(101)-oriented alpha-cristobalite SiO₂ with 4.9 Q3 Si-OH surface sites per nm², band of the Hf-O stretch of OH bonded to Hf (mixed with the bend of OH bonded to Hf; the 3rd highest in wavenumber of 3 such; 2 modes per cell) at the reacting site before the step Hf-O-H* + ZnEt2 → Hf-O-ZnEt* + C2H6 (earlier: HfCl4 binds at O-H and loses Cl as HCl, then H2O replaces the grafted group's Cl with OH, releasing HCl (three times)), slab model with a cell area of 1.6 nm²
functional: DFT-PBEsol
mean length of the stretching bonds: 2.028 Å

Mo(110) with O occupying threefold hollows at half-monolayer coverage, (2×1), band of the antisymmetric C-H stretch of CH3 bonded to N (3 modes per cell) at the reacting site after the step SiMe3(NMe2) → SiMe3* + NMe2*, slab model with a cell area of 1.1 nm²
functional: r2SCAN+rVV10
remark: the product may have lower forms
mean length of the stretching bonds: 1.096 Å
Cartesian force constant between the bond's two atoms (along the bond): 28.9 eV/Å²

NH₂/NH-terminated β-Si₃N₄(0001) (6.0 NH₂ nm⁻², 6.0 NH nm⁻²), band of the Si-N stretch of NH2 bonded to Hf and Si (the higher in wavenumber of 2 such; 3 modes per cell) at the reacting site after the step N-H* + HfBr4 → N-HfBr3* + HBr, slab model with a cell area of 1.5 nm²
functional: DFT-PBEsol
remark: the product may have lower forms
mean length of the stretching bonds: 1.757 Å

hydroxylated m-HfO₂(1̄11) with 2.3 terminal and 2.3 bridging OH groups per nm², band of the antisymmetric C-H stretch of CH2 bonded to two C (mixed with the antisymmetric C-H stretch of CH2 bonded to C and Si; one mode per cell) at the reacting site after the step O-H* + Si(nPr)Cl3 → O-Si(nPr)Cl2* + HCl, slab model with a cell area of 1.3 nm²
functional: r2SCAN+rVV10
remark: the product may have lower forms
mean length of the stretching bonds: 1.095 Å
Cartesian force constant between the bond's two atoms (along the bond): 28.9 eV/Å²
share of the named motion in the band: 58 %

pristine Ru(0001) slab, band of the symmetric Ru-N stretch of N bonded to C and three Ru (mixed with the motion of the slab's own bonds; one mode per cell) at the reacting site after the step NMe2* → NMe* + CH3* (earlier: NMe2 is adsorbed alone), slab model with a cell area of 1.0 nm²
functional: rev-vdW-DF2
remark: the product may have lower forms
mean length of the stretching bonds: 2.018 Å

amorphous InGaZnO₄ surface model (OH coverage = 6.9 nm⁻²), band of the antisymmetric C-H stretch of CH3 bonded to Si (the higher in wavenumber of 2 such; 3 modes per cell) at the reacting site after the step O-H* + O-SiMe2(NMe2)* → (O)2SiMe2* + HNMe2 (earlier: SiMe2(NMe2)2 binds at O-H and loses NMe2 as HNMe2), slab model with a cell area of 1.2 nm²
functional: DFT-PBEsol
remark: one small patch, and a learned potential made the glass; the product may have lower forms
mean length of the stretching bonds: 1.103 Å

Si(110) covered with hydrogen except at the reacting site, band of the antisymmetric Si-H stretch of SiH3 bonded to Si (one mode per cell) at the reacting site after the step Si2H6(g) → Si2H5* + H* (at two bonded surface atoms (bare Si and bare Ge)), slab model with a cell area of 1.3 nm²
functional: rev-vdW-DF2
remark: the product may have lower forms
mean length of the stretching bonds: 1.495 Å

bare W(110), band of the Mo-O stretch of O bonded to Mo and W (mixed with the W-O stretch of O bonded to Mo and W; one mode per cell) at the reacting site before the step MoO2Cl* → MoO2* + Cl* (earlier: MoO2Cl2 dissociates at its bond to Cl), 1.1 nm² cell
functional: DFT-PBEsol
remark: other bonds also changed, which the equation doesn't show
mean length of the stretching bonds: 1.866 Å

GaAs(110) fully covered with Ga–OH and As–H groups (one adsorbate per top-layer Ga or As), band of the Ga-O stretch of O bonded to Ga and Si (mixed with the Si-O stretch of O bonded to Ga and Si; one mode per cell) at the reacting site after the step O-H* + SiMe3(NMe2) → O-SiMe3* + HNMe2, slab model with a cell area of 1.4 nm²
functional: r2SCAN+rVV10
remark: the product may have lower forms
mean length of the stretching bonds: 1.809 Å
Cartesian force constant between the bond's two atoms (along the bond): 17.0 eV/Å²
share of the named motion in the band: 55 %

hydroxylated α-Al₂O₃(0001) with a bridging OH density of 15.3 nm⁻², band of the C-C stretch of CH bonded to two C and Hf (mixed with the bend of CH bonded to two C and Hf; C-C stretch of CH3 bonded to C; the 4th highest in wavenumber of 4 such; one mode per cell) at the reacting site after the step O-H* + Hf(MeCp)2Me(OMe) → O-Hf(MeCp)2(OMe)* + CH4, slab model with a cell area of 1.4 nm²
functional: rev-vdW-DF2
remark: the product may have lower forms
mean length of the stretching bonds: 1.419 Å

pristine Ir(111) slab, band of the symmetric C-H stretch of CH3 bonded to C (one mode per cell) at the reacting site after the step Ru(EtCp)2 → C14H17Ru* + H* (Ru(EtCp)2 dissociates at a C-H bond of an ethyl's CH3), slab model with a cell area of 1.0 nm²
functional: DFT-PBEsol
remark: the product may have lower forms
mean length of the stretching bonds: 1.104 Å